Simulation summary

near-interfacial H_i defect in an a-Al2O3/a-InGaZnO4 stack, on the a-InGaZnO4 side, 1.7 Å from interface 1, bonds: 1 O at charge +1, 2 In at charge -1
functional: HSE06
remark: one site in one model; one charge is only metastable; the glass itself may hold the carrier; its depth differs with its charge; this method missed its lab check
ε(+1/-1) − E_VBM, a-InGaZnO4: 3.15 eV
separation between the amorphous InGaZnO4 conduction-band edge and the +1/-1 trap level, E_C − E_t: -0.53 eV
ε(+1/-1) − E_VBM, a-Al2O3: 2.75 eV
separation between the amorphous Al2O3 conduction-band edge and the +1/-1 trap level, E_C − E_t: 2.69 eV